Task: estimate the PBEsol + Landauer transport result for the Σ7 (321)[-111] symmetric tilt grain boundary in fcc Ir (remark: the same calculation in r2SCAN missed its lab check).
Answer: specific resistance 0.724 fΩ m², mean electron reflection probability 59.4 % and Landauer conductance per area 0.8195 ×10¹⁵ S/m²